compound  space group  system  theory  remark  result
otherwise clean (11$\bar{2}$0)-oriented InN surface  -  reaction OH* → O* + H* (decomposition of an adsorbed fragment; the group's H moves to a surface N atom that is three or more bonds from its site, and its O atom bonds to a surface In atom that is two bonds from its site) at two bonded surface atoms (In-OH and N-H), surface cell area 1.40 nm²  r2SCAN+rVV10  the reference surface relaxed to a lower form  d_H-N (new bond, final state) 1.03 Å; d_O-In (new bond, final state) 2.13 Å
ordered Hf$_{0.5}$Zr$_{0.5}$O$_2$  Pc  Sr$_\text{Hf}$-F$_\text{O}$ pair, polar orthorhombic phase, Hf and Zr in alternate (001) planes, charge 0, spin 1/2, on the O site with 2 Hf and 1 Zr at a mean 2.11 Å, about C1 symmetry, nucleus: Zr with 7 O at 2.06 to 2.21 Å, 3.18 Å from the atom with the most spin  HSE06  this charge is never the stable one; the defect's images may have set the spin's place; the isotropic part lacks core polarization  axial hyperfine parameter b of ⁹¹Zr (defined by A∥ = a + 2b) 0.36 MHz
(0001) surface of ruthenium with every fcc hollow occupied by one hydrogen atom  -  C atom (in C16H41HfN4, which has no bond to the surface; bonded to 2 H, N and C; C-N 1.46 Å, C-C 1.53 Å; one of 5 alike) of reacted Hf(NEt2)4 (turned into C16H41HfN4 (with H from the slab, with no bond to the surface)), at a coverage of 0.63/nm²  PBEsol ΔSCF on r2SCAN+rVV10 geometries  its lab check passed, but had no case like this; other products may be lower; the hole is probably overscreened in this small cell; a charge-transfer final state, so the main line may lie higher  C 1s core-level binding energy relative to E$_F$ (calibrated against one experimental peak) 286.57 eV
alpha-aluminum(III) oxide  -  Cu$_\text{i}$-Zn$_\text{Al}$ pair, charge +1, spin 1/2, about C1 symmetry, nucleus: O with 3 Al at 1.86 to 2.07 Å, 1 Cu at 1.95 Å and 1 Zn at 2.13 Å, 1.95 Å from the atom with the most spin  HSE06  the sign means little, as η is near 1  ¹⁷O quadrupolar coupling constant C$_Q$ 2.16 MHz; η 0.90